DFT results

formula & symmetry & lab value & functional & remark & heat of formation [eV atom⁻¹] \\
\hline
tetragonal BaRu$_{2}$Sn$_{2}$ & I4/mmm & - & vdW-DF-cx & doubtful: it includes the strain energy of another functional's geometry & -0.2 \\
trigonal LaYGa$_{2}$Si$_{2}$ & P$\bar{3}$m1 & - & DFT-PBEsol & - & -0.7 \\
Zr3Sc3Ru2Au4 & I4/mmm & - & MACE-MPA-0 (machine-learned potential) & - & -0.6 \\
triclinic SrAgBr$_{6}$ & P$\bar{1}$ & - & SOGGA & - & -1.0 \\
MnCo5As & P4/mmm & - & MACE-MPA-0 (machine-learned potential) & - & 0.0 \\
cubic ordered W$_{0.625}$Mo$_{0.375}$ & Im$\bar{3}$m & - & DFT-HSE06 & doubtful: it includes the strain energy of another functional's geometry & 0.0 \\
rhombohedral BiSc$_{3}$Te$_{6}$ & R3m & - & rVV10 & - & -0.9 \\
Rb2CuF5 & P4/mmm & - & PBEsol+D3(BJ) & not the ground state; doubtful: it includes the strain energy of another functional's geometry & -2.2 \\
rhombohedral MgSiO$_{3}$ & R32 & MgSiO3 (enstatite, Pbca): formation enthalpy = -1550 kJ/mol (298 K) & DFT (LDA) & - & -3.1 \\
hexagonal Li$_{3}$Sb & P6$_{3}$/mmc & - & DFT-r2SCAN & - & -0.7 \\
rhombohedral BaAu$_{3}$Si & R3m & - & DFT-HSE06 & doubtful: it includes the strain energy of another functional's geometry & -0.5 \\
rhombohedral ordered Cd$_{0.4}$Zn$_{0.6}$S & R3m & - & DFT (LDA) & doubtful: it includes the strain energy of another functional's geometry & -0.8 \\